Na3Ag3W2O6F6 (R-3) / DFT-r2SCAN / field gradient Vzz (F) 7.18 ×10²¹ V/m² / field gradient's asymmetry (F) 0.09
C15H14ClN5O4 (C2/c) / r2SCAN+rVV10 / field gradient Vzz (Cl) 0.88 ×10²¹ V/m² / field gradient's asymmetry (Cl) 0.81 / quadrupole coupling size (Cl) 1.73 MHz / highest NQR line (Cl) 0.958 MHz
RhZnIn (Cmcm) / DFT-r2SCAN / field gradient Vzz (Rh) -3.95 ×10²¹ V/m² / field gradient's asymmetry (Rh) 0.91 / field gradient Vzz (Zn) 10.4 ×10²¹ V/m² / field gradient's asymmetry (Zn) 0.31 / quadrupole coupling size (Zn) 30.6 MHz / highest NQR line (Zn) 9.00 MHz
GaZnAgS3 (Cm) / DFT-r2SCAN / field gradient Vzz (Ga) -4.78 ×10²¹ V/m² / field gradient's asymmetry (Ga) 0.25 / quadrupole coupling size (Ga) 19.8 MHz / highest NQR line (Ga) 9.99 MHz
AlNiLa3 (P42/mnm) / DFT-r2SCAN / field gradient Vzz (Ni) 9.58 ×10²¹ V/m² / field gradient's asymmetry (Ni) 0.20 / quadrupole coupling size (Ni) 37.5 MHz / highest NQR line (Ni) 18.9 MHz / field gradient Vzz (Al) -0.77 ×10²¹ V/m² / field gradient's asymmetry (Al) 0.12
C7H4AsF7N4S3 (P-1) / r2SCAN+rVV10 / field gradient Vzz (As) 0.99 ×10²¹ V/m² / field gradient's asymmetry (As) 0.96 / quadrupole coupling size (As) 7.42 MHz / highest NQR line (As) 4.24 MHz
Ti6Fe5Co (Cmmm) / DFT-r2SCAN / field gradient Vzz (Co) 0.33 ×10²¹ V/m² / field gradient's asymmetry (Co) 0.43 / quadrupole coupling size (Co) 3.30 MHz / highest NQR line (Co) 0.695 MHz
AmBiCaBaO6 (P-1) / DFT-r2SCAN / field gradient Vzz (Ba) -8.88 ×10²¹ V/m² / field gradient's asymmetry (Ba) 0.89 / quadrupole coupling size (Ba) 50.7 MHz / highest NQR line (Ba) 28.5 MHz / field gradient Vzz (Ca) -4.79 ×10²¹ V/m² / field gradient's asymmetry (Ca) 0.21